- gaseous AlMe2Br⁺, doublet, cation of: bromodimethylaluminium: ωB97X-D3(BJ) Hirshfeld charge of the aluminum atom 0.69 e, least positive Hirshfeld group charge among the methyl ligands 0.03 e, most positive Hirshfeld partial charge among the CH3 ligands 0.30 e, Hirshfeld charge of the bromine atom -0.01 e, net Hirshfeld spin population at the Al site 0.12, lowest methyl ligand spin population (Hirshfeld) 0.13
- Ti(NH2)Cl2 + H → Ti(NH2)Cl + HCl reaction with all species adsorbed on N/Ti-terminated TiN(100): harmonic transition-state theory on optB88-vdW//rev-vdW-DF2 (remark: the same calculation in rev-vdW-DF2 missed its lab check on barriers; only an estimate, as no saddle converged; a reactant or product has no intact minimum) log10 of the forward rate constant in site⁻¹ s⁻¹ at 200 °C and unit coverages -9.3, log10 of the forward rate constant in site⁻¹ s⁻¹ at 300 °C and unit coverages -5.3, log10 of the forward rate constant in site⁻¹ s⁻¹ at 400 °C and unit coverages -2.4
- the gas-phase dissociation Mg(NEt2)(OH) → Mg(NEt2) + OH: B2GP-PLYP-D3(BJ)//ωB97X-D3(BJ) (remark: not checked against measurements) bond dissociation energy D_0 4.71 eV
- gas-phase ion-pair formation e⁻ + TaF4(NHMe) → TaF3(NHMe)⁺ + F⁻ + e⁻: r²SCAN-D4//ωB97X-D3(BJ) (remark: not checked against measurements) Eth (thermochemical, 0 K) 9.45 eV
- zinc-blende GaP [F-43m], As on Ga's site, charge 0: r2SCAN (remark: such values missed their lab check, which had only other elements) initial-state P 2p core-level binding energy shift relative to the pristine crystal, averaged over 3 atoms at 2.5 Å from the defect center (lower value of 2 inequivalent site types at that distance) 0.05 eV, initial-state P 2p core-level binding energy shift relative to the pristine crystal for an atom 2.5 Å from the defect center (higher value of 2 inequivalent site types at that distance) 0.30 eV, mean initial-state Ga 2p binding energy shift of 3 atoms at 3.8 Å from the defect centre, relative to the pristine crystal 0.01 eV, initial-state Ga 2p core-level binding energy shift relative to the pristine crystal, averaged over 5 atoms at 3.9 Å from the defect center (lower value of 2 inequivalent site types at that distance) -0.04 eV, mean Ga 2p BE shift vs. defect-free bulk in the initial-state approximation (3 atoms 3.9 Å from the defect centre, higher-valued of 2 groups at this distance) 0.06 eV
- the aqueous cleavage of the Si-O bond of Si(OH)2F-OSi(OH)3 (a cluster model of SiO2) by HO2⁻ (keeping its O-O bond), 3 further explicit waters, etchant at 1 mol/L, associative path: ωB97M-V/SMD//B3LYP-D4 (remark: this method missed its lab check) relative Gibbs energy of the pre-reactive complex (25 °C, separated reactants as zero) -31.4 kJ/mol, ΔG of TS1 for Si-O bond formation at 25 °C with respect to the separate reactants -1.8 kJ/mol, ΔG(separated reactants → intermediate adduct) at 25 °C -31.4 kJ/mol, G(TS2) − G(separated reactants) for the Si–O bond-breaking step at 25 °C 23.5 kJ/mol, G(product complex) − G(separated reactants) at 25 °C -22.6 kJ/mol
- isolated slab with 5 metal-atom layers built from bulk ferroelectric Pca21 ZrO2 in the (010) orientation, bare slab, polar direction along c: r²SCAN+rVV10 (remark: not checked against measurements; it may have no barrier to the lower form; only metastable; the k-mesh can miss a band edge) ionisation energy I measured to the upper of the slab's two vacuum levels 7.28 eV, surface ionization potential on the side where the vacuum level lies lower 7.22 eV, depth of the conduction band minimum below the higher of the two surface vacuum levels 3.59 eV, electron affinity Eea of the termination with the lower vacuum energy 3.53 eV, calculated band gap (counting any surface states) 3.69 eV
- low-density amorphous InGaZnO4 (4.75 g/cm³), Zn atom (bonded to 4 O; 2.51 Å from the defect) at interstitial H (charge +1; as a hydroxyl; nearest metals Ga at 2.4 Å, Zn at 2.5 Å, Zn at 2.7 Å, Zn at 2.7 Å and Zn at 3.2 Å): LAK on r²SCAN geometries (remark: such values missed their lab check; a learned potential made the glass) C_Q(⁶⁷Zn) 24.8 MHz